Simulation summary

rhombohedral WIn₆O₁₂ (space group R-3) was studied in DFT (r2SCAN), where its lattice thermal conductivity along the a axis at 300 K from the Boltzmann transport equation with r2SCAN equals 3.24 W m-1 K-1, its lattice contribution to the thermal conductivity along b at 300 K (Boltzmann transport, r2SCAN meta-GGA) equals 3.24 W m-1 K-1, its lattice contribution to the c-axis thermal conductivity at 300 K from Boltzmann transport theory at the r2SCAN level equals 4.05 W m-1 K-1, its thermal-conductivity-weighted median phonon mean free path at 300 K from r2SCAN BTE calculations equals 38.2 nm, its direction-averaged phonon thermal conductivity of the isotopically pure crystal at 300 K from the Boltzmann transport equation with r2SCAN equals 3.51 W m-1 K-1 and its four-phonon contribution to the total scattering rate of heat-carrying phonons at 300 K (BTE, r2SCAN) equals 6.6 %.

Within r²SCAN+rVV10, trigonal La₂O₂Te (lanthanum oxytelluride) (space group P-3m1) is found to have an E_form of -3.2 eV atom⁻¹.

Within Meep, on r²SCAN, orthorhombic Co₂Ca₂GeN (space group Immm) is found to have an extinction ratio of the wire grid at 248 nm of 19.8 dB and a pass-axis transmittance of the wire grid at 248 nm of 44 %.

tetragonal AlGaCu₂Se₄ (space group I-4) was studied in derived from AMSET without the carriers' screening of phonons (r²SCAN's bands fitted to HSE06's, with spin-orbit coupling), and from the phonons' Boltzmann equation (r²SCAN), where its maximum n-type thermoelectric figure of merit at 600 K (κ_L scaled from 300 K) equals 0.128.